Y2ScZn(1 1 0) surface (P4mm), 7.3 Å film by r2SCAN → surface energy 1.09 J/m²
Cu2STe(1 1 0) surface (I-42d), 7.7 Å film by BEEF-vdW → surface energy 0.36 J/m²
InGaPSb (Pmm2), (100) surface, 14.7 Å film by SOGGA (remark: doubtful: it includes the strain energy of another functional's geometry) → surface energy 0.42 J/m²
Pd2InGa(1 1 0) surface (P4/mmm), 6.5 Å film by PBEsol → surface energy 1.06 J/m²
TaMoN2(11-20) surface (P-6m2), 5.7 Å film by PET-OMAD-S (machine-learned potential) → surface energy 2.36 J/m²
In3AsSb2(1 0 0) surface (C2/m), 9.1 Å film by SG4 (remark: doubtful: it includes the strain energy of another functional's geometry) → surface energy 0.39 J/m²
BaPtZn3(1 0 0) surface (I4mm), 8.8 Å film by PBEsol (remark: doubtful: the cells may differ in a second way, such as a distortion that only some of them made, so their differences needn't come from the stated change) → surface energy 0.66 J/m²
AgCu (R-3m), (11-20) surface, 8.3 Å film by PBEsol → surface energy 1.32 J/m²
Au5CuSn6(10-10) surface (P-31m), 12.9 Å film by LDA → surface energy 1.03 J/m²
Ta2WB2(1 0 0) surface (P4/mbm), 12.1 Å film by PBEsol → surface energy 4.06 J/m²
Sc2SnO2(1 0 0) surface (I4/mmm), 5.3 Å film by r2SCAN → surface energy 1.03 J/m²
SrSiAs2(1 1 0) surface (I-42d), 10.1 Å film by PBEsol+D3(BJ) (remark: doubtful: it includes the strain energy of another functional's geometry) → surface energy 0.89 J/m²
Sr2GaNbO6(1 0 0) surface (I4/m), 11.1 Å film by r2SCAN → surface energy 1.36 J/m²
YNi2Zn(0 0 1) surface (Pmma), 6.5 Å film by LDA (remark: doubtful: it includes the strain energy of another functional's geometry) → surface energy 1.16 J/m²
Hf4MoGe3(1 0 0) surface (I4/mcm), 10.4 Å film by PBEsol → surface energy 2.25 J/m²
RuRhNi2(1 0 0) surface (I-4m2), 5.4 Å film by r2SCAN+rVV10 → surface energy 3.19 J/m²